formula; space group; system; functional; remark; result
Mn2ScBa3O9; P-3m1, trigonal; -; CHGNet 0.3.0 (machine-learned potential); not the ground state; "single-crystal elastic constant C44 55.49 GPa; ν_H 0.287; polycrystalline longitudinal sound velocity 5.725 km/s; transverse wave speed c_T in a polycrystalline solid 3.129 km/s; elastic Debye temperature θ_D 437.8 K"
Ag2SrS2; I4/mmm, tetragonal; -; PET-OMAD-S (machine-learned potential); -; "single-crystal elastic constant C44 10.97 GPa; ν_H 0.358; polycrystalline longitudinal sound velocity 4.057 km/s; transverse wave speed c_T in a polycrystalline solid 1.910 km/s; elastic Debye temperature θ_D 233.9 K"
ZnPd5Sb; P4/mmm, tetragonal; -; PET-OMAD-S (machine-learned potential); -; "single-crystal elastic constant C44 79.93 GPa; ν_H 0.346; polycrystalline longitudinal sound velocity 4.654 km/s; transverse wave speed c_T in a polycrystalline solid 2.256 km/s; elastic Debye temperature θ_D 298.9 K"
CrCoSc2O6; R-3, rhombohedral; -; PBEsol; -; "single-crystal elastic constant C44 85.75 GPa; maximum spin magnetic moment on a single atom 2.176 μB; ν_H 0.287; polycrystalline longitudinal sound velocity 7.620 km/s; transverse wave speed c_T in a polycrystalline solid 4.167 km/s; elastic Debye temperature θ_D 643.7 K"
WNb3Si2C6; P3m1, trigonal; -; MACE-MPA-0 (machine-learned potential); -; "single-crystal elastic constant C44 23.80 GPa; ν_H 0.386; polycrystalline longitudinal sound velocity 5.932 km/s; transverse wave speed c_T in a polycrystalline solid 2.556 km/s; elastic Debye temperature θ_D 368.1 K"
BiSc2Se; R3m, rhombohedral; -; PET-MAD-S 1.6 (machine-learned potential); -; "single-crystal elastic constant C44 46.32 GPa; ν_H 0.265; polycrystalline longitudinal sound velocity 4.201 km/s; transverse wave speed c_T in a polycrystalline solid 2.374 km/s; elastic Debye temperature θ_D 274.4 K"
WAlInO6; P-31c, trigonal; -; PET-MAD-S 1.6 (machine-learned potential); -; "single-crystal elastic constant C44 71.86 GPa; ν_H 0.297; polycrystalline longitudinal sound velocity 6.445 km/s; transverse wave speed c_T in a polycrystalline solid 3.462 km/s; elastic Debye temperature θ_D 517.9 K"
Co6IrMo; P4/mmm, tetragonal; -; SevenNet-0 (machine-learned potential); -; "single-crystal elastic constant C44 112.1 GPa; ν_H 0.379; polycrystalline longitudinal sound velocity 5.756 km/s; transverse wave speed c_T in a polycrystalline solid 2.539 km/s; elastic Debye temperature θ_D 377.3 K"
Mg4Pt3Hg; P4/mmm; -; PET-OMat-S (machine-learned potential); -; "single-crystal elastic constant C44 61.98 GPa; ν_H 0.360; polycrystalline longitudinal sound velocity 3.607 km/s; transverse wave speed c_T in a polycrystalline solid 1.686 km/s; elastic Debye temperature θ_D 219.9 K"
Y3Co7Ir2; R-3m; -; SevenNet-0 (machine-learned potential); doubtful: the cell is unstable against strain in DFT; "single-crystal elastic constant C44 35.70 GPa; ν_H 0.391; polycrystalline longitudinal sound velocity 4.085 km/s; transverse wave speed c_T in a polycrystalline solid 1.731 km/s; elastic Debye temperature θ_D 236.8 K"
AgSbO2; R-3m, rhombohedral; -; HSE06; -; single-crystal elastic constant C44 -0.46 GPa
BiBa; P-6m2, hexagonal; -; PBEsol; -; "single-crystal elastic constant C44 17.01 GPa; ν_H 0.294; polycrystalline longitudinal sound velocity 2.658 km/s; transverse wave speed c_T in a polycrystalline solid 1.436 km/s; elastic Debye temperature θ_D 135.3 K"
SrLiP; P63/mmc; on the lattice of SrLiAs; MACE-MPA-0 (machine-learned potential); -; "single-crystal elastic constant C44 25.99 GPa; ν_H 0.211; polycrystalline longitudinal sound velocity 4.986 km/s; transverse wave speed c_T in a polycrystalline solid 3.019 km/s; elastic Debye temperature θ_D 344.9 K"
MgHg3Se3Te; P3m1; -; r2SCAN; -; "single-crystal elastic constant C44 11.61 GPa; ν_H 0.366; polycrystalline longitudinal sound velocity 3.083 km/s; transverse wave speed c_T in a polycrystalline solid 1.417 km/s; elastic Debye temperature θ_D 152.5 K"
CuMgCl3; R-3, rhombohedral; -; PET-OMAD-S (machine-learned potential); -; "single-crystal elastic constant C44 1.37 GPa; ν_H 0.314"
Cu8Pt; I4/mmm, tetragonal; -; EAM (force field); -; "single-crystal elastic constant C44 86.92 GPa; ν_H 0.310; polycrystalline longitudinal sound velocity 4.294 km/s; transverse wave speed c_T in a polycrystalline solid 2.253 km/s; elastic Debye temperature θ_D 330.7 K"
NaKSe; P4/nmm, tetragonal; -; MACE-MPA-0 (machine-learned potential); -; "single-crystal elastic constant C44 10.03 GPa; ν_H 0.269; polycrystalline longitudinal sound velocity 3.643 km/s; transverse wave speed c_T in a polycrystalline solid 2.047 km/s; elastic Debye temperature θ_D 219.4 K"
InCo2MnN; P4/mmm, tetragonal; -; MACE-MPA-0 (machine-learned potential); -; "single-crystal elastic constant C44 81.03 GPa; ν_H 0.292; polycrystalline longitudinal sound velocity 5.795 km/s; transverse wave speed c_T in a polycrystalline solid 3.143 km/s; elastic Debye temperature θ_D 459.7 K"
Co2Ir3Mo; P-6m2, hexagonal; -; PET-OMat-S (machine-learned potential); -; "single-crystal elastic constant C44 114.4 GPa; ν_H 0.270; polycrystalline longitudinal sound velocity 5.155 km/s; transverse wave speed c_T in a polycrystalline solid 2.892 km/s; elastic Debye temperature θ_D 400.7 K"
Sc3Pd2Sn4; P-6; -; PET-OMAD-S (machine-learned potential); -; "single-crystal elastic constant C44 34.41 GPa; ν_H 0.350; polycrystalline longitudinal sound velocity 4.220 km/s; transverse wave speed c_T in a polycrystalline solid 2.026 km/s; elastic Debye temperature θ_D 247.4 K"
InZn7N2; P4/mmm, tetragonal; -; MACE-MPA-0 (machine-learned potential); -; "single-crystal elastic constant C44 1.84 GPa; ν_H 0.445"
Co2Mg2Si; P4/mbm, tetragonal; fixed Mg2Co2Ge cell; SevenNet-l3i5 (machine-learned potential); -; "single-crystal elastic constant C44 39.32 GPa; ν_H 0.337; polycrystalline longitudinal sound velocity 5.449 km/s; transverse wave speed c_T in a polycrystalline solid 2.705 km/s; elastic Debye temperature θ_D 366.6 K"
Al3Co3Nb2; P4mm, tetragonal; -; MACE-MPA-0 (machine-learned potential); -; "single-crystal elastic constant C44 100.7 GPa; ν_H 0.294; polycrystalline longitudinal sound velocity 6.220 km/s; transverse wave speed c_T in a polycrystalline solid 3.360 km/s; elastic Debye temperature θ_D 464.8 K"
PtCdBa; P4/nmm, tetragonal; -; PBEsol; -; "single-crystal elastic constant C44 24.60 GPa; ν_H 0.334; polycrystalline longitudinal sound velocity 2.823 km/s; transverse wave speed c_T in a polycrystalline solid 1.408 km/s; elastic Debye temperature θ_D 158.5 K"